RPBE ΔSCF on r2SCAN+rVV10 geometries run on clean Ru(0001), O atom (bonded to H and C, and to Ru of the surface) of intact adsorbed tBuOH, adsorbate coverage of 0.99 per nm² (remark: its lab check passed, but had no case like this) finished: O 1s core-level binding energy (CLBE, Fermi-level reference, aligned to one measured peak) = 532.71 eV
PBEsol on HSE06 geometries run on rutile (TiO2), substitutional Pt on the Ti site (PtTi), charge -1, spin 1/2, about D2h symmetry, nucleus: O with 3 Ti at 1.95 Å, 4.55 Å from the atom with the most spin, mean of 2 alike finished: isotropic part of the ¹⁷O hyperfine tensor = -1.50 MHz, axial component of the ¹⁷O hyperfine tensor, (A∥ − A_iso)/2 = -1.30 MHz, electric quadrupole interaction constant eQV_zz/h of O-17 = 0.86 MHz, Voronoi spin population of the atom = 0.009 electrons
rev-vdW-DF2 run on bilayer of GaSe-type Ga2SeTe (Te-Ga-Ga-Se from the bottom) on ZrSe2 in AbC BaaB stacking, stacking notation starts at the bottom, capitals mark anions, common in-plane lattice imposed on the layers (remark: not checked against measurements; rough, as the gap is nearly or fully closed) finished: electrostatic potential of the top vacuum region relative to the bottom one = -20.6 mV, interlayer shear mode (SM) frequency for rigid layers = 10.5 cm-1, layer-breathing mode (LBM) frequency for rigid layers = 27.0 cm-1
r2SCAN run on amorphous mixed oxide of indium, gallium and zinc in the atomic proportions 2:1:2, O atom (bonded to 2 In and 1 Ga; 3.22 Å from the defect) at an O vacancy holding two H (charge 0; as two H on metals; the missing O was bonded to 2 In and 1 Zn; nearest metals Zn at 2.0 Å, In at 2.1 Å, Zn at 2.9 Å, In at 3.1 Å and Zn at 3.4 Å) (remark: not checked against measurements; a learned potential made the glass; includes a lasting rearrangement of the glass; with the core hole its sign may differ) finished: initial-state O 1s core-level shift (CLS) from the mean O binding energy in the defect-free film = 0.54 eV, initial-state O 1s core-level shift (CLS) from the same atom's binding energy in the pristine structure = 0.13 eV
PBEsol ΔSCF on r2SCAN+rVV10 geometries run on bare C54-TiSi2(001), surface Ti atom (bonded to 8 Si, and to Si of the adsorbate; level with the adsorbate-free surface's top heavy atom; one of 2 alike) beside reacted SiCl2 (split into Si (on Si and Ti) and 2 × Cl (on Ti)), coverage 0.64 per nm² (remark: its lab check passed, but had no case like this; the thin slab distorts; the surface is metastable, as it has a lower form; other products may be lower) finished: ΔBE(Ti 2p3/2) vs. the substrate peak = 0.50 eV
HSE06-D3(BJ)//r2SCAN+rVV10 run on pristine monoclinic HfO2(-111), etch step Cl2(g) → Cl (on 1 Hf and 1 O) + Cl (on 1 Hf), with the surface's Hf-O parted (Cl2 breaking its Cl-Cl bond), periodic surface cell, 1.31 nm² in area (remark: not checked against measurements; a higher saddle may lie on the way; the saddle covers only a later part of the step) finished: ΔE‡ relative to the adsorbed state = 0.13 eV, ETS − E_separated reactants = -0.53 eV
LAK on r2SCAN geometries run on amorphous InGaZnO4 generated with a cooling rate of 3 K/ps, In atom (neighbours O at 2.09, 2.10, 2.11 and 2.18 Å; nearest metal In at 3.24 Å; 2.22 Å from the defect) with the most spin in its sphere at an O vacancy with one H 2.8 Å away (charge 0; as H on metal; the missing O was bonded to 1 Ga and 3 Zn; the metals nearest to the vacant site are Zn at 1.9 Å, In at 2.2 Å, Zn at 2.6 Å, Zn at 2.7 Å and Zn at 3.1 Å) (remark: a learned potential made the glass; it may ionize in a larger cell; this form is never the stable one in HSE06) finished: s-orbital spin population in the atom's PAW sphere = 0.056 electrons, p-projected spin density integrated over the atomic PAW sphere = 0.040 electrons, d-orbital spin population in the atom's PAW sphere = 0.009 electrons
BEEF-vdW on rev-vdW-DF2 geometries run on bare Pt(111), ordered monolayer of the phosphonic acid C8H19O3P (R-PO(OH)2 → RPO3H* + ½ H2, R = octyl), 4.28 molecules per nm², 2 per cell (remark: not checked against measurements; includes a rearrangement of the surface) finished: average reaction energy per adsorbate (uncoated surface and gas as reference, negative = favourable) = -0.74 eV
ωB97M-V/SMD//B3LYP-D4 run on first transition state in the aqueous cleavage of the Si-N bond of Si(CH3)(NH2)2-NHSiH3 (a cluster model of SiCN) by HF with H3PO4, 3 further explicit waters, etchant at 1 mol/L, its parts already together, associative path; at this point: Si-F forms finished: Si–N(leaving group) Wiberg bond index = 0.91, charge of the central Si in Knizia's intrinsic atomic orbital scheme = 1.70 e, IAO-derived partial atomic charge on the N being displaced = -1.15 e, forming-bond Si–F Wiberg index = 0.13
r2SCAN run on an extra Ni atom in amorphous HfSiO4, charge +2, mean over cells' lowest sites (remark: this method missed its lab check; a learned potential made the glass) finished: minimum interatomic distance to Ni = 1.95 Å
optB86b-vdW on r2SCAN geometries run on intermetallic Ru2Al3 (I4/mmm), vanadium diffusion by exchange with a vacancy, replacing aluminum, with an aluminum-site vacancy as its partner (remark: not checked against measurements) finished: binding energy of the solute–vacancy pair (positive values mean binding) = 0.24 eV
r2SCAN+rVV10 run on P21/c Hf0.5Zr0.5O2 with 6.25% of the cations replaced by Ca and 12.5% by Ta, no applied stress, one SQS realization with cell contents Hf13Zr13Ta4Ca2O64 finished: mean Bader charge on Ta atoms = 3.02 e, mean Bader charge on Hf atoms = 2.72 e, mean Bader charge on Zr atoms = 2.68 e, mean Bader charge on Ca atoms = 1.58 e, mean Bader charge on O atoms = -1.34 e
r2SCAN run on vacant Si site on the Si-terminated (112) facet of WSi2 in the C11b structure, surface reconstructed within the as-cleaved cell, lowest-energy structure found (remark: this method missed its lab check on pure metals' adatoms; may depend on the cell's size; this form of the face wouldn't be stable in equilibrium; may not be converged with the cell's size) finished: activation energy for diffusion along [11-1] (formation + migration), stoichiometric crystal at 300 °C = 1.97 eV, Arrhenius activation energy for diffusion (formation + migration) at right angles to [11-1], stoichiometric material at 300 °C = 1.23 eV
r2SCAN run on intermetallic Pd2Al3 (P-3m1), D5₁₃ lattice, sheared in [-12-10] on (10-11) with the cell free to relax all other stresses (remark: the indices depend on the axes' setting, which may be turned 180° about c from the usual one) finished: lowest vibrational frequency of a small supercell strained 14% in shear (rigid translations removed, imaginary shown as negative) = 2.52 THz, lowest vibrational frequency of a small supercell strained 21% in shear (rigid translations removed, imaginary shown as negative) = 1.50 THz
PBE0-D3(BJ)//ωB97X-D3(BJ) run on the gas-phase ligand exchange IrHF5 + AlH3 → IrH2F4 + AlH2F (remark: not checked against measurements; a species has a lower, rearranged form; strong spin-orbit coupling is left out) finished: enthalpy of reaction at 298 K = -312.6 kJ mol⁻¹
HSE06 run on zinc-blende InP (F-43m), P on In's site next to P on In's site, charge +1, spin 1/2, about C1 symmetry, nucleus: P with 3 P at 2.24 to 2.27 Å, part of the defect, 5.02 Å from the atom with the most spin (remark: this charge is never the stable one) finished: Voronoi spin population of the atom = 0.003 electrons, p-projected spin magnetization within the atom's PAW sphere = 0.001 electrons
ωB97X-D3(BJ) run on transition state of the gas-phase protolysis Ni(CH2CHCH2)Cp + CH3CH2OH → Ni(CH3CH2O)Cp + CH3CHCH2, singlet reaction channel (remark: spin-contaminated) finished: breaking nickel–carbon bond distance = 2.06 Å, Mayer bond order for the Ni-C bond being cleaved = 0.96, breaking hydrogen–oxygen bond distance = 1.25 Å, Mayer bond order for the H-O bond being cleaved = 0.37, interatomic distance R(Ni-O) of the incipient bond = 1.89 Å, Mayer bond order of the incipient Ni···O bond = 0.58
r2SCAN+rVV10//rev-vdW-DF2 run on the reaction IrF6* → IrF5* + F* on Ir(211) precovered with 3.7 Al per nm², 1.09 nm² cell (remark: the same calculation in rev-vdW-DF2 missed its lab check on clean surfaces' barriers; the surface itself rearranges; the clean surface was searched harder than the layer; the clean surface's value is doubtful; it binds differently on the clean surface) finished: transition-state energy relative to that on the clean surface, both referenced to the gas phase = -2.68 eV
r2SCAN ΔSCF run on indium gallium oxide (amorphous, 3 In per 1 Ga), metal with a share of the trapped electrons at an O vacancy (charge 0) (remark: not checked against measurements; a learned potential made the glass; some sites may ionize in a larger cell; some sites aren't minima in HSE06) finished: Ga 2p core-level shift (CLS) averaged over 14 Ga sites and referenced to the mean Ga binding energy in the defect-free film = -0.48 eV, lowest shift in Ga 2p core-electron binding energy (ΔCEBE) among 14 gallium sites, measured from the gallium mean in the defect-free film = -1.22 eV, Ga 2p core-level shift (CLS) from the mean Ga 2p BE of the defect-free film, maximum across the 14 sites that are Ga = -0.11 eV, site-to-site variation (1σ) in the Ga 2p core-level shift across the 14 sites where the atom in question is Ga = 0.30 eV
r2SCAN+rVV10 run on amorphous SiO2 with 4.1 OH per nm², band of the Si-O stretch of OH bonded to Si (mixed with the motion of the slab's own bonds; 4 modes per cell) at the reacting site before the step O-H* + SiH3(NiPr2) → O-SiH3* + HNiPr2, 1.5 nm² cell (remark: such values missed their lab check in r2SCAN+rVV10; one small patch, and a learned potential made the glass) finished: harmonic freq. (intensity-weighted avg.) = 973 cm-1, ω_harm (D in place of H) = 960 cm-1
r2SCAN run on oxygen interstitial (O_i) in a-In-Ga-Zn-O with In:Ga:Zn = 2:1:1, charge -2, as an oxide ion, with O bonded to Ga at 1.86 Å, Zn at 2.04 Å, In at 2.15 Å, Zn at 2.28 Å (remark: a learned potential made the glass) finished: harmonic frequency of the defect's highest localized mode with the host clamped = 578 cm-1, Bader charge on that O atom = -1.29 e
HSE06-D3(BJ)//r2SCAN+rVV10 run on clean Si(001)-2×1, strained by +1.5% in its plane, neutral As atom on Si's site, simulation box cross-sectional area: 2.44 nm2 (remark: a carrier lies partly on the slab's underside; its electronic state is in doubt; its k-points omit Γ, so the gap may be too wide; the reference's carrier lies at the surface, so it depends on that one's depth) finished: calculated slab Eg with surface states, As in layer 6 = 0.16 eV, highest occupied level of the slab (with As in the sixth atomic layer, relative to vacuum) = -4.89 eV, lowest unoccupied level of the slab (with As in the sixth atomic layer, relative to vacuum) = -4.73 eV, calculated gap of the thin slab with its surface states (with As in the ninth atomic layer) = 0.14 eV, highest occupied level of the slab (with As in the ninth atomic layer, relative to vacuum) = -4.88 eV, lowest unoccupied level of the slab (with As in the ninth atomic layer, relative to vacuum) = -4.74 eV
ωB97X-D3(BJ) run on transition state of the gas-phase protolysis MnCp2 + HBr → MnCpBr + CpH, sextet path finished: unsigned imaginary frequency νi = 49 cm-1, overall charge on the first reactant's atoms by Hirshfeld (stockholder) partitioning = -0.07 e, net spin population on the first reactant fragment = 4.94
HSE06 run on SiO2 on (001) silicon, Si atom (bonded to 3 O at 1.62 to 1.65 Å and 1 C at 1.83 Å; bonded to the added C; 3.2 Å into the amorphous SiO2 from the interface) at a Si dangling bond (backed by three O) with added CH3 (charge 0; 2.8 Å into the amorphous SiO2 from the interface) in a stack (remark: one small model of the interface) finished: net charge on Si from ground-state IAO population analysis = 1.69 e